[r²SCAN] Ca5Ir3O12 (P-62m, hexagonal): d ln μ/d ln V of the magnetic moment μ = 0.09, hydrostatic bulk modulus = 133 GPa
[r²SCAN] Ba2Pd (Pnma, orthorhombic): spectral position of the reflectivity minimum = 620 nm, reflectance at the dip = 36 %
[r²SCAN] CsMnRu2O8 (P-1, triclinic): electron DOS mass mde = 5.4 m_0, effective DOS Nc (T = 300 K) = 3.2e+20 cm⁻³, splitting between the lowest CB and the next like-spin CB = 0.09 eV, hole effective mass = 2.3 m_0, mdh* = 3.8 m_0, 300 K effective density of valence-band states NV = 1.8e+20 cm⁻³
[r²SCAN] MgIr2Sn (P4/mmm, tetragonal): absorption cross section per particle volume (C_abs/V) for a small sphere immersed in water, 400 to 700 nm = 17 μm²/μm³, absorption cross section per particle volume (C_abs/V) for a small sphere immersed in water, 700 to 1350 nm = 5.9 μm²/μm³
[r²SCAN] Pd4InSb (Pnma, orthorhombic): 4d-projected local density of states at the Fermi level per eV per palladium atom = 0.15, 5s-projected local density of states at the Fermi level per eV per indium atom = 0.071, 5p-projected local density of states at the Fermi level per eV per indium atom = 0.27, 5s-projected local density of states at the Fermi level per eV per antimony atom = 0.065, 5p-projected local density of states at the Fermi level per eV per antimony atom = 0.31
[r²SCAN] Sc4Au2In5 (P2/m, monoclinic): distance between nearest gold atoms = 2.79 Å, NN Sc–Au separation = 2.80 Å, NN Au–In separation = 2.87 Å, distance between nearest indium atoms = 3.01 Å
[r2SCAN+U] Ra2La2Cu2Ti2O11 (P4/mmm, tetragonal): ⟨q_Bader⟩(Ra) = 1.62 e, ⟨q_Bader⟩(La) = 2.15 e, ⟨q_Bader⟩(Cu) = 1.08 e, ⟨q_Bader⟩(Ti) = 2.36 e, ⟨q_Bader⟩(O) = -1.31 e
[r²SCAN] SrMg8Pd4 (I4/mmm, tetragonal): reflectance at a wavelength of 450 nm = 60 %, reflectance at a wavelength of 550 nm = 76 %, reflectance at a wavelength of 633 nm = 79 %, reflectance at a wavelength of 650 nm = 78 %
[r2SCAN+U] Ba2CoRuO6 (C2/m, monoclinic): ⟨q_Bader⟩(Ba) = 1.62 e, ⟨q_Bader⟩(Co) = 1.58 e, ⟨q_Bader⟩(Ru) = 2.03 e, ⟨q_Bader⟩(O) = -1.14 e
[r²SCAN] Cu2ZnGa (Fm-3m, cubic): unscreened free-electron (Drude) plasma energy = 8.66 eV, lowest plasmon excitation energy = 14.11 eV, Q_LSP (−ε′/ε″) at 633 nm = 0.13, opaque-surface solar absorptance α_sol = 28 %, fraction of daylight transmitted by a 10-nm-thick film = 15 %, ⟨ε2^inter⟩ (800–2500 nm) = 4.0
[r²SCAN] Nb2MoCr (P4/mmm, tetragonal): G = 63.2 GPa, elastic modulus (E) = 169 GPa, ν = 0.34, mass per unit volume = 8.71 g/cm³, hydrostatic bulk modulus = 175 GPa, A^U = 1.4
[r²SCAN] K2Pb(CO3)2 (R-3m): NN C–O separation = 1.29 Å, NN Pb–O separation = 2.52 Å, NN K–O separation = 2.86 Å